Task: estimate the HSE result for ThZnPN (P4/nmm).
Answer: calculated band gap Eg 1.03 eV

Task: estimate the r²SCAN result for HfTlTeSe (P3m1).
Answer: calculated band gap Eg 0.00 eV